Calculated properties

Calculations on silver(III) oxide (110)/lead sulfide (111) with r²SCAN+rVV10 yield a W_sep of 1.60 J/m², a shortest nearest-neighbor distance across the interface of 2.26 angstrom and an interface dipole barrier of 2.41 eV.
With r²SCAN+rVV10, we obtain for tin monoxide (001)/bismuth oxyfluoride (001) a W_sep of 0.36 J/m², a shortest nearest-neighbor distance across the interface of 3.76 angstrom and an interface dipole barrier of -0.26 eV.
With r²SCAN+rVV10, we obtain for aluminum carbide (0001)/SrAgP(0001) a W_sep of 0.54 J/m², a shortest nearest-neighbor distance across the interface of 2.89 angstrom and an interface dipole barrier of 0.70 eV.
With r²SCAN+rVV10, we obtain for cadmium(0001) on a Mo-terminated tungsten carbide-type molybdenum monocarbide (0001) substrate a W_sep of 2.63 J/m², an effective work of adhesion min(W_sep, 2γ_metal) of 0.92 J/m², a contact angle (CA) of 0 deg and an interlayer distance at the interface of 2.46 angstrom.
Calculations on Nb3Si(100)/magnesium sulfide (100) with r²SCAN+rVV10 (remark: this method failed a lab check: work of separation) yield a W_sep of 1.43 J/m².
With r²SCAN+rVV10, we obtain for P63/mmc Ti2InN(0001) on P42/mnm CrO2(101) a W_sep of 5.78 J/m², a shortest nearest-neighbor distance across the interface of 1.92 angstrom and a V_CPD of -1.18 eV.
Calculations on silver subfluoride (10-10)/antimony telluride (0001) with r²SCAN+rVV10 (remark: this method failed a lab check: work of separation) yield a W_sep of 0.67 J/m².
With r²SCAN+rVV10, we obtain for I4/mcm Mo5Si3(110) on Pm-3m SrMg(110) a W_sep of 2.28 J/m², a shortest nearest-neighbor distance across the interface of 2.82 angstrom and a V_CPD of 1.64 eV.
With r²SCAN+rVV10, we obtain for PdCu3(111)/LiRhO2(0001) (remark: this method failed a lab check: work of separation) a W_sep of 0.77 J/m².
With r²SCAN+rVV10, we obtain for Fm-3m LiBr(100) on C2/c Ta2O5(110) a W_sep of 0.67 J/m², a shortest nearest-neighbor distance across the interface of 1.95 angstrom and an interface dipole barrier of 0.46 eV.
Calculations on P63/mmc Nb4AlC3(0001) on Fm-3m ZrN(100) with r²SCAN+rVV10 yield a W_sep of 2.42 J/m², a shortest nearest-neighbor distance across the interface of 2.55 angstrom and a V_CPD of 2.38 eV.
Calculations on P-4m2 AlInP2(100) [zincblende (110)] on Pnma Sr3SiO(100) with r²SCAN+rVV10 yield a W_sep of 1.32 J/m², a shortest nearest-neighbor distance across the interface of 2.52 angstrom and an interface dipole barrier of 3.05 eV.